First-principles data

- LiO4Cl in I-42m: DD-PBE0 computed lowest direct bandgap 11.55 eV
- HfTiSi2O8 in I-4m2, on the lattice of HfSnSi2O8: r2SCAN0+SOC computed lowest direct bandgap 5.286 eV